DFT results

According to r2SCAN+U, Sr4Ni3O9 (space group P321) has a theoretical minimum direct energy gap of 1.69 eV.
At the DFT-r2SCAN level, MgTiN2 (space group No. 227) shows a magnetization M of 0.00 μ_B/atom.
At the r2SCAN with the coupling to phonons level, TiNb2C3 (space group No. 164) shows an electronic heat capacity coefficient γ_el (r2SCAN functional) of 6.81 mJ/(mol K²).
At the DFT-r2SCAN level, the (311) Fe3Zn surface (space group No. 225) shows a work function Φ of 3.97 eV.
At the DFT-r2SCAN level, Zn3BeSe4 (space group P-43m) (temperature: 100) shows a LTC in the direction of easiest heat flow at 100 K from the phonon Boltzmann equation at the r2SCAN level of 61.48 W m-1 K-1, an average lattice thermal conductivity κ_L at 100 K without isotope scattering (Boltzmann transport equation, r2SCAN) of 80.15 W m-1 K-1, a four-phonon contribution to the total scattering rate of heat-carrying phonons at 100 K (BTE, r2SCAN) of 2.9 %, a MFP below which phonons contribute 50% of κ_lat at 100 K (r²SCAN, BTE) of 759.1 nm, a BTE-calculated LTC along the a axis at 100 K using r2SCAN of 61.48 W m-1 K-1 and a phonon thermal conductivity along b at 100 K from r²SCAN Boltzmann transport calculations of 61.48 W m-1 K-1.
At the r2SCANh level, Ga3AlGeTe4 (space group P1) (remark: without LO-TO splitting) shows a highest Γ-point phonon frequency of 353 cm^-1.
At the DFT-r2SCAN level, Ir2Pd4Ge (space group P4/mmm) shows a crystallographic density D_x of 13.62 g/cm^3, a decomposition energy ΔE_d (compound minus competing phases) of 237 meV/atom, a cohesive energy of the solid of 4.95 eV atom⁻¹ and a DOS(E_F) of 0.53 per eV per atom.
According to DFT-HSE06, BiSbTe3 (space group C2/m) has a theoretical electronic band gap of 0.85 eV.
According to a symmetry test for polarity (on r2SCAN+U's structure), β′-MoO3 has an intrinsic coercive electric field E_c of 0 MV/cm.
At the r2SCAN+rVV10 level, Er2GaSi (space group No. 26) shows a bulk elastic modulus of 91 GPa.
According to r2SCAN+U, NiPdO3 (space group No. 161) has a crystallographic density D_x of 6.91 g/cm^3 and a decomposition energy ΔE_d (compound minus competing phases) of 26 meV/atom.
According to r2SCANh, CdGaAlSiAs4 (space group No. 82) has a theoretical electronic band gap of 1.89 eV.
At the r2SCAN+rVV10 level, HgZnSnTe4 (space group No. 82) (temperature: 300) shows a lattice thermal conductivity along the c axis at 300 K (BTE, r2SCAN) of 1.44 W m-1 K-1.
According to DFT-r2SCAN, Sc2Nb2C3 (space group No. 123) has a cell volume per atom of 13.2 Å3/atom.
According to r2SCAN+rVV10, TaNb2TeIBr3Cl3 (space group No. 8) has a magnetization M of 0.00 μ_B/atom.
At the r2SCAN+rVV10 level, YBe2(BO3)2(OH) (space group C2) shows a bulk elastic modulus of 95 GPa.
According to DFT-r2SCAN, Ru4ZnSi3 (space group P4/nbm) has a theoretical electronic band gap of 0.00 eV.
According to DFT-r2SCAN, Ti15MoN17Br15 (space group No. 99) has a formation energy per atom of -1.47 eV atom⁻¹.
At the r2SCAN+rVV10 level, Cs4TeCl2 (space group No. 65) shows a cell volume per atom of 48.6 Å3/atom.
According to DFT-r2SCAN, ScO2 (space group No. 12) has a magnetization M of 0.00 μ_B/atom.
According to DFT-r2SCAN, LuAlGeO5 (space group No. 55) has a cell volume per atom of 10.3 Å3/atom.
At the r2SCAN+rVV10 level, (NF3)2·HF (space group No. 5) shows a cell volume per atom of 12.6 Å3/atom.
At the DFT-r2SCAN level, ordered Ge0.125Si0.875C (space group No. 164) shows a crystallographic density D_x of 3.58 g/cm^3, a decomposition energy ΔE_d (compound minus competing phases) of 80 meV/atom and a cohesive energy of the solid of 6.27 eV atom⁻¹.
At the r2SCAN+rVV10 level, Th2CBr2 (space group R-3m) shows a crystallographic density D_x of 8.10 g/cm^3, a decomposition energy ΔE_d (compound minus competing phases) of -89 meV/atom, a cohesive energy of the solid of 6.07 eV atom⁻¹ and a DOS(E_F) of 0.22 per eV per atom.
At the r2SCAN+rVV10 level, Mg2SnS2Cl4 (space group No. 164) shows a theoretical Kane parameter E_p for the transition across the lowest direct bandgap of 0.00 eV.
According to rev-vdW-DF2, HfGeTe4 (space group Cm) has a formation energy per atom of -0.43 eV atom⁻¹.
At the DFT-r2SCAN level, LiHf3N4 (space group No. 221) shows a crystallographic density D_x of 11.26 g/cm^3, a decomposition energy ΔE_d (compound minus competing phases) of 41 meV/atom, a cohesive energy of the solid of 6.76 eV atom⁻¹ and a DOS(E_F) of 0.11 per eV per atom.
According to r2SCAN+rVV10, Zn2AuInSn2Te8 (space group P222) has a BTE-calculated LTC along the a axis at 300 K using r2SCAN of 1.18 W m-1 K-1, a phonon thermal conductivity along b at 300 K from r²SCAN Boltzmann transport calculations of 1.05 W m-1 K-1, a lattice thermal conductivity along the c axis at 300 K (BTE, r2SCAN) of 0.97 W m-1 K-1, a MFP below which phonons contribute 50% of κ_lat at 300 K (r²SCAN, BTE) of 24.6 nm, an average lattice thermal conductivity κ_L at 300 K without isotope scattering (Boltzmann transport equation, r2SCAN) of 1.08 W m-1 K-1 and a four-phonon contribution to the total scattering rate of heat-carrying phonons at 300 K (BTE, r2SCAN) of 19.0 %.
At the r2SCAN+rVV10 level, Pb2TeI2 (space group No. 166) shows a bulk elastic modulus of 20 GPa.
According to DFT-r2SCAN, AgZnSb (space group No. 215) has a magnetization M of 0.00 μ_B/atom.
According to r2SCAN+rVV10, Ba4Bi2Te (space group No. 122) has a cell volume per atom of 41.9 Å3/atom.
At the DFT-HSE06 level, AgScS2 (space group No. 166) shows a cell volume per atom of 19.6 Å3/atom.